Simulation summary

Pb5S3SeTe (space group Imm2), (100) surface, 8.5 Å film
functional: DFT-PBEsol
calculated band gap: 0.51 eV

Co3PtCu8Al2 (space group Pm)
functional: DFT-HSE06
remark: doubtful: the cell isn't fully relaxed
calculated band gap: 0.00 eV

SrCaAuAl (space group Amm2)
functional: DFT-HSE06
calculated band gap: 0.00 eV

K2VBr6, (111) film, about 12 Å thick (on the ordered crystal's own axes), with Ag for the outermost K
functional: DFT-HSE06
remark: doubtful
calculated band gap: 1.44 eV

WMoS2Te2 (space group No. 6), two-dimensional crystal, 1 layer thick
functional: r2SCAN+rVV10
calculated band gap: 1.22 eV

La4RuIr (space group No. 65), (010) face, film thickness 14.2 Å
functional: DFT-HSE06
calculated band gap: 0.00 eV

U3WN8 (space group Pm-3m)
functional: DFT-HSE06
calculated band gap: 1.33 eV

Y2PdGe2 (space group No. 127), (100) face, film thickness 10.1 Å
functional: DFT-HSE06
calculated band gap: 0.00 eV

Hf3ZrS2Se6 (space group No. 6), two-dimensional crystal, 2-layer slab
functional: HISS
calculated band gap: 1.58 eV

Sr2MgSb2 (space group No. 36), (100) face, film thickness 7.1 Å
functional: DFT-r2SCAN
calculated band gap: 0.57 eV

Sc5Co4Cu (space group No. 123)
functional: HSE12s
calculated band gap: 0.00 eV

Sc3RhAl3Sn2 (space group No. 189), (10-10) face, film thickness 18.0 Å
functional: HISS
calculated band gap: 0.00 eV

IrRh2CoAl4 (space group R-3m), (10-10) surface, 6.0 Å film
functional: DFT-HSE06
calculated band gap: 0.00 eV

GeAsSe (space group No. 12), two-dimensional crystal, 1 layer thick
functional: HISS
calculated band gap: 1.60 eV

MoVTe4 (space group No. 8), two-dimensional crystal, 1 layer thick
functional: HSE06+D3(BJ)
calculated band gap: 0.00 eV

Bi2Sb4S4Te5 (space group Cm), sheet, 1 layer
functional: HSE12+SOC
calculated band gap: 0.65 eV

MgPd2As (space group No. 62)
functional: DFT-r2SCAN
calculated band gap: 0.00 eV

La5CS4 (space group I4/m), (110) surface, 6.4 Å film
functional: DFT-PBEsol
calculated band gap: 0.00 eV

IrCo (space group No. 187), (11-20) face, film thickness 4.0 Å
functional: DFT-HSE06
calculated band gap: 0.00 eV

BaZn2Sb2 (space group P-3m1)
functional: GAM
calculated band gap: 0.00 eV

PbBrI (space group Pnma), (100) surface, 8.7 Å film
functional: HSEsol
calculated band gap: 3.35 eV

RuCo4Ni (space group No. 38), (010) face, film thickness 5.0 Å
functional: DFT-HSE06
calculated band gap: 0.00 eV

Zn4HgSeTe4 (space group No. 8)
functional: DFT (LDA)
remark: doubtful: the gap is so narrow that the bands may be crossed or inverted
calculated band gap: 0.02 eV

TiRh2, (010) thin film, thickness ≈ 12 Å, Ta substituted for the outermost Ti
functional: DFT-r2SCAN
calculated band gap: 0.00 eV